DFT results

Crystal	Space group	Method	Result
rhombohedral Pu3NaCl8	R-3m, rhombohedral	r2SCAN+rVV10	minimum Pu–Cl interatomic distance 2.93 angstrom; minimum Na–Cl interatomic distance 2.94 angstrom
Pd3Bi2P	Cmcm	DFT (r2SCAN)	CIE 1976 lightness 83; colour parameter a* -3; colour coordinate b* 3; C* 4